Calculated properties

Within transition-state theory on HSE06-D3(BJ)//r²SCAN+rVV10, the reaction O-H* + CoCp2 → O-Co(C5H5)* + CpH (CoCp2 = bis(cyclopentadienyl)cobalt) at a full inhibitor layer of bis(dimethylamino)dimethylsilane (bound by SiMe2(NMe2)2 + H* → SiC4H12N* + C2H7N; 2.1 per nm²), less one molecule per cell, on amorphous SiO2 with 4.1 OH per nm² (1.45 nm² cell, gas at 10 Pa) (remark: not checked against measurements; from a constrained structure, not a true saddle; one patch of a glass that a learned potential made; the reference layer relaxed to a lower form; the slab has a lower form; with estimated vibrations) is found to have an Arrhenius activation energy of the reaction from the adsorbed state at 250 °C of 1.60 eV, a log10 of the forward rate constant from the adsorbed state (s⁻¹) at 250 °C of -4.2, a lg(k_rev/s⁻¹), T = 250 °C of 1.8 and a log10 of the reaction probability per impingement at T = 250 °C of -14.2. The reaction [C2H3O2]* + Ru(PhEt)(Et-chd) → [C2H3O2]Ru(PhEt)* + Et-chd (Ru(PhEt)(Et-chd) = (1-ethyl-1,4-cyclohexadiene)(ethylbenzene)ruthenium) at a full inhibitor layer of acetic acid (bound by AcOH + NH2* → C2H3O2* + NH3; 4.3 per nm²) on amorphous Si3N4 with surface densities of 4.3 NH2 and 4.3 NH per nm² (at a gas pressure of 10 Pa, in a 1.16 nm² simulation cell) was studied in transition-state theory on HSE06-D3(BJ)//r²SCAN+rVV10 (remark: not checked against measurements; crowded by its periodic images; from a constrained structure, not a true saddle; its edge-sharing tetrahedra may be unusually reactive; one patch of a glass that a learned potential made; the products lie above the transition state; the slab has a lower form; with estimated vibrations), where its Arrhenius activation energy of the reaction from the adsorbed state at 250 °C equals 2.61 eV and its log10 of the forward rate constant from the adsorbed state (s⁻¹) at 250 °C equals -9.6. Within transition-state theory on rev-vdW-DF2//r²SCAN+rVV10, the reaction [CH3O3S]* + Ru(tmm)(CO)3 → [CH3O3S]Ru(tmm)(CO)2* + CO (Ru(tmm)(CO)3 = tricarbonyl(trimethylenemethane)ruthenium) at a full inhibitor layer of methanesulfonic acid (bound by MeSO3H → CH3SO3* + ½ H2; 5.4 per nm²) on bare copper(111) (at a gas pressure of 10 Pa, in a 1.48 nm² simulation cell) (remark: not checked against measurements; an unconfirmed saddle; the reference layer relaxed to a lower form; with estimated vibrations) is found to have an Arrhenius activation energy of the reaction from the adsorbed state at 250 °C of 1.87 eV, a log10 of the forward rate constant from the adsorbed state (s⁻¹) at 250 °C of -5.0, a lg(k_rev/s⁻¹), T = 250 °C of 7.5 and a log10 of the reaction probability per impingement at T = 250 °C of -19.6. Within transition-state theory on HSE06-D3(BJ)//r²SCAN+rVV10, the reaction O-H* + HfCl4 → O-HfCl3* + HCl at a full inhibitor layer of trimethoxy(propyl)silane (bound by Si(nPr)(OMe)3 + H* → SiC5H13O2* + CH4O; 2.5 per nm²), less one molecule per cell, on a-HfO2 with an OH site density of 6.7 sites/nm² (at a gas pressure of 10 Pa, in a 1.19 nm² simulation cell) (remark: not checked against measurements; one patch of a glass that a learned potential made; with estimated vibrations) is found to have an Arrhenius activation energy of the reaction from the adsorbed state at 250 °C of 0.72 eV, a log10 of the forward rate constant from the adsorbed state (s⁻¹) at 250 °C of 6.2, a lg(k_rev/s⁻¹), T = 250 °C of 8.1, an Arrhenius desorption energy E_des of the gaseous product, T = 250 °C of 0.33 eV, a common logarithm of k_des in s⁻¹ for the volatile product at 250 °C of 11.1 and a log10 of the reaction probability per impingement at T = 250 °C of 0.0. The reaction WCl5 → WCl4* + Cl* on TiN(100) (clean surface) (at a gas pressure of 10 Pa, in a 1.16 nm² simulation cell) was studied in transition-state theory on optB88-vdW//r²SCAN+rVV10 (remark: r2SCAN+rVV10 missed its lab check on sticking probabilities), where its Arrhenius activation energy of the reaction from the adsorbed state at 250 °C equals 0.87 eV, its log10 of the forward rate constant from the adsorbed state (s⁻¹) at 250 °C equals 4.5, its lg(k_rev/s⁻¹), T = 250 °C equals 3.1 and its log10 of the one-way (forward) rate per site in s⁻¹ at 250 °C, with no reverse reaction equals 3.9. The reaction MoOCl4 → MoOCl3* + Cl* at a full inhibitor layer of pyridine (bound by pyridine → C5H4N* + ½ H2; 4.6 per nm²) on bare molybdenum(110) (at a gas pressure of 10 Pa, in a 1.54 nm² simulation cell) was studied in transition-state theory on optB88-vdW//r²SCAN+rVV10 (remark: not checked against measurements; a higher saddle may lie on the way; each molecule is taken to wait as the bound ion; from a constrained structure, not a true saddle; the adsorbed precursor is ionized, so this holds only at about one per cell; the top may be a constrained point on the way into the layer; with estimated vibrations), where its Arrhenius activation energy of the reaction from the adsorbed state at 400 °C equals 2.35 eV, its log10 of the forward rate constant from the adsorbed state (s⁻¹) at 400 °C equals -5.4 and its log10 of the one-way (forward) rate per site in s⁻¹ at 400 °C, with no reverse reaction equals -5.4. Within transition-state theory on ωB97M-V//r²SCAN+rVV10, the reaction O-H* + Ru(EtCp)(NC4H4) → O-Ru(EtCp)* + pyrrole (Ru(EtCp)(NC4H4) = (ethylcyclopentadienyl)(pyrrolyl)ruthenium) on a-Al2O3 with an OH site density of 7.2 sites/nm² (at a gas pressure of 10 Pa, in a 1.11 nm² simulation cell) (remark: r2SCAN+rVV10 missed its lab check on sticking probabilities; a lower path may exist; one patch of a glass that a learned potential made; the slab has a lower form) is found to have an Arrhenius activation energy of the reaction from the adsorbed state at 250 °C of 2.06 eV, a log10 of the forward rate constant from the adsorbed state (s⁻¹) at 250 °C of -6.0, a lg(k_rev/s⁻¹), T = 250 °C of 8.1 and a log10 of the reaction probability per impingement at T = 250 °C of -6.1. Within transition-state theory on optB88-vdW//r²SCAN+rVV10, the reaction Hf(NMe2)4 → C8H23HfN4* + H* (by C-H scission; Hf(NMe2)4 = tetrakis(dimethylamido)hafnium) at a full inhibitor layer of acetylacetone (enol) (bound by Hacac → C5H7O2* + ½ H2; 2.7 per nm²) on bare tungsten(110) (at a gas pressure of 10 Pa, in a 1.48 nm² simulation cell) (remark: not checked against measurements; an unconfirmed saddle; with estimated vibrations) is found to have an Arrhenius activation energy of the reaction from the adsorbed state at 250 °C of 1.67 eV, a log10 of the forward rate constant from the adsorbed state (s⁻¹) at 250 °C of -7.6 and a log10 of the reaction probability per impingement at T = 250 °C of -18.8. The reaction O-H* + MoCl5 → O-MoCl4* + HCl at a full inhibitor layer of bis(dimethylamino)dimethylsilane (bound by SiMe2(NMe2)2 + H* → SiC4H12N* + C2H7N; 2.3 per nm²), less one molecule per cell, on hydroxylated (-111) surface of monoclinic ZrO2, with 4.5 bridging OH groups per nm² (at a gas pressure of 10 Pa, in a 1.33 nm² simulation cell) was studied in transition-state theory on ωB97M-V//r²SCAN+rVV10 (remark: not checked against measurements; with estimated vibrations), where its Arrhenius activation energy of the reaction from the adsorbed state at 400 °C equals 1.96 eV, its log10 of the forward rate constant from the adsorbed state (s⁻¹) at 400 °C equals -1.1, its lg(k_rev/s⁻¹), T = 400 °C equals 1.2 and its log10 of the reaction probability per impingement at T = 400 °C equals 0.0. Within transition-state theory on rev-vdW-DF2//r²SCAN+rVV10, the reaction PhNMe2 → C8H10N* + H* (by C-H scission; PhNMe2 = N,N-dimethylaniline) on bare Ru(0001) (1.01 nm² cell, gas at 10 Pa) (remark: this method missed its lab check on sticking probabilities) is found to have an Arrhenius activation energy of the reaction from the adsorbed state at 250 °C of 0.61 eV, a log10 of the forward rate constant from the adsorbed state (s⁻¹) at 250 °C of 7.0, a lg(k_rev/s⁻¹), T = 250 °C of 4.2 and a log10 of the reaction probability per impingement at T = 250 °C of 0.0. The reaction O-H* + MoF6 → O-MoF5* + HF on a-Ta2O5 with an OH site density of 4.7 sites/nm² (at a gas pressure of 10 Pa, in a 1.27 nm² simulation cell) was studied in transition-state theory on ωB97M-V//r²SCAN+rVV10 (remark: r2SCAN+rVV10 missed its lab check on sticking probabilities; a lower path may exist; a proton moves first, over the path's highest saddle; includes a surface proton's move; one patch of a glass that a learned potential made; other bonds change too; the slab has a lower form), where its Arrhenius activation energy of the reaction from the adsorbed state at 250 °C equals 0.05 eV and its log10 of the forward rate constant from the adsorbed state (s⁻¹) at 250 °C equals 12.6. Within transition-state theory on HSE06-D3(BJ)//r²SCAN+rVV10, the reaction O-H* + Mo(cht)(CO)3 → O-Mo(CO)3(cht·H)* (Mo(cht)(CO)3 = tricarbonyl(cycloheptatriene)molybdenum) on Cu2O(100) model of the Cu native oxide, with 5.6 bridging OH sites per nm² (at a gas pressure of 10 Pa, in a 1.43 nm² simulation cell) (remark: r2SCAN+rVV10 missed its lab check on sticking probabilities; a higher saddle may lie on the way; with estimated vibrations) is found to have an Arrhenius activation energy of the reaction from the adsorbed state at 250 °C of 0.87 eV, a log10 of the forward rate constant from the adsorbed state (s⁻¹) at 250 °C of 3.4, a lg(k_rev/s⁻¹), T = 250 °C of 9.7 and a log10 of the one-way (forward) rate per site in s⁻¹ at 250 °C, with no reverse reaction of -1.1. The reaction O-H* + Ru(tmm)(CO)3 → O-Ru(CO)3(tmm·H)* (Ru(tmm)(CO)3 = tricarbonyl(trimethylenemethane)ruthenium) on a-TiO2 with an OH site density of 4.1 sites/nm² (at a gas pressure of 10 Pa, in a 1.46 nm² simulation cell) was studied in transition-state theory on rev-vdW-DF2//r²SCAN+rVV10 (remark: this method missed its lab check on sticking probabilities; one patch of a glass that a learned potential made), where its Arrhenius activation energy of the reaction from the adsorbed state at 250 °C equals 0.99 eV, its log10 of the forward rate constant from the adsorbed state (s⁻¹) at 250 °C equals 2.9, its lg(k_rev/s⁻¹), T = 250 °C equals 0.4 and its log10 of the one-way (forward) rate per site in s⁻¹ at 250 °C, with no reverse reaction equals -4.8.